Computed values

1. the gas-phase reaction Hf(CH3)2Cp2 + B(OH)(OSiH3)2 → Hf(OB(OSiH3)2)(CH3)2Cp + CpH, second reactant: a molecular model of boron's hydroxyl; surface modeled: silica: ωB97M-V//ωB97X-D3(BJ) (remark: not checked against measurements; part of the path wasn't followed, so the barrier may be higher) enthalpic barrier at 298 K from infinitely separated reactants along the singlet reaction path 80.4 kJ/mol
2. gas-phase reaction In(NMe2) → InH + MeN=CH2: ωB97M(2)//PBE0-D3(BJ) (remark: not checked against measurements; the saddle lies below the separated products) ΔH‡ (298 K), one step 137.7 kJ/mol
3. the gas-phase reaction SiCl3(StBu) → SiCl3(SH) + Me2C=CH2: CCSD(T)//PBE0-D3(BJ) (remark: not checked against measurements) ΔH‡ (298 K), one step 194.9 kJ/mol
4. gas-phase reaction Si(CH3)3(N(CH3)2) + cyclo[NHSiH2NHSiH2] → Si(CH3)3(NHSiH2NHSiH2N(CH3)2), second reactant: a molecular model of a silazane ring of two Si; surface modeled: silicon nitride: PBE0-D3(BJ)//ωB97X-D3(BJ) (remark: not checked against measurements; a structure keeps a stray imaginary mode) enthalpic barrier at 298 K from infinitely separated reactants along the singlet reaction path 36.2 kJ/mol
5. gas-phase reaction TiH(OtBu)3 → Ti(OtBu)2 + tBuOH: PBE0-D3(BJ) (remark: not checked against measurements; the saddle lies below the separated products; the products need a change of spin) ΔH‡ (298 K), one step 238.0 kJ/mol, entropy of activation at 298 K and 1 bar (one step) 22 J/(mol K)
6. gas-phase reaction MoH2Cp2 + B(OH)(OSiH3)2 → MoH(OB(OSiH3)2)Cp2 + H2, second reactant: a molecular model of boron's hydroxyl; surface modeled: silica: PW6B95-D3(BJ)//ωB97X-D3(BJ) (remark: not checked against measurements) enthalpic barrier at 298 K from infinitely separated reactants along the singlet reaction path 161.7 kJ/mol
7. the gas-phase reaction GaCl2(OiPr) → GaCl2(OH) + propene: CCSD(T)//PBE0-D3(BJ) (remark: not checked against measurements) ΔH‡ (298 K), one step 245.3 kJ/mol
8. gas-phase silylation reaction WF6 + SiHCl3 → W(SiCl3)F5 + HF: ωB97M-V//ωB97X-D3(BJ) (remark: not checked against measurements) enthalpic barrier at 298 K from infinitely separated reactants along the singlet reaction path 234.8 kJ/mol
9. gas-phase reaction InMe2(dmp) + H2O → InMe2(OH) + NMe2Pr, dmp: 3-dimethylaminopropyl: r2SCAN-D4//PBE0-D3(BJ) (remark: not checked against measurements; the barrier from the reactants' complex may be much higher) one-step activation enthalpy at 298 K relative to the separated reactants 52.8 kJ/mol
10. the gas-phase reaction W(O)HF3 → WOF2 + HF: ωB97M-V//PBE0-D3(BJ) (remark: not checked against measurements) ΔH‡ (298 K), one step 214.3 kJ/mol, one-step free-energy barrier, ΔG‡, at T = 298 K and p = 1 bar 211 kJ/mol, one-step free-energy barrier, ΔG‡, at T = 500 K and p = 1 bar 209 kJ/mol, one-step free-energy barrier, ΔG‡, at T = 700 K and p = 1 bar 207 kJ/mol
11. oxidative addition Ir(acac)(cod)(g) + H2(g) → IrH2(acac)(cod)(g), acac: acetylacetonate, cod: 1,5-cyclooctadiene: r2SCAN-D4//ωB97X-D3(BJ) (remark: the same calculation in ωB97M-V missed its lab check on activation energies) enthalpic barrier at 298 K from infinitely separated reactants along the singlet reaction path 45.1 kJ/mol
12. gas-phase reaction HfCl3(StBu) → HfCl3(SH) + Me2C=CH2: PBE0-D3(BJ) (remark: not checked against measurements) ΔH‡ (298 K), one step 158.0 kJ/mol, entropy of activation at 298 K and 1 bar (one step) 20 J/(mol K)